DFT results

With HSE, we obtain for the carbon-vacancy pair (C_B–Vac_B) in cubic BN (charge 0, spin 1, about Cs symmetry, nucleus: B with 4 N at 1.52 to 1.59 Å, 3.05 Å from the atom with the most spin, mean of 2 alike) an e²qQ/h for ¹¹B of -0.41 MHz, an asymmetry parameter of the electric-field-gradient (EFG) tensor of 0.81, a Voronoi atomic spin population ρ of -0.003 electrons, an atomic s spin population ρs (PAW sphere) of -0.003 electrons and a l = 1 component of the spin population in the atom's PAW sphere of -0.008 electrons.